Calculated properties

compound & space group & case & method & lattice constant a [Å] & lattice constant b [Å] & lattice constant c [Å] & density [g/cm³] & mean distance to the nearest neighbour [Å] & shortest distance from Ni to its first shell of neighbours [Å] \\
\hline
CoNiGeSi & P21 & +0.8% biaxial strain in the (001) plane & DFT-PBE & 4.613 & 4.591 & 4.546 & 7.532 & 2.375 & 2.364 \\